| Formula | Symmetry | Functional | Remark | Pugh's ratio B/G | Longitudinal wave speed cL [km s⁻¹] | Transverse elastic wave velocity vt [km s⁻¹] | Debye-averaged speed of sound [km s⁻¹] | Debye temperature [K] | Minimum lattice thermal conductivity [W m-1 K-1] |
|---|---|---|---|---|---|---|---|---|---|
| Sc2Ir3ZnSi4 | P-4m2 | r²SCAN | metallic, and in good metals electrons carry most of the heat | 4.24 | 5.02 | 2.13 | 2.41 | 285 | 0.82 |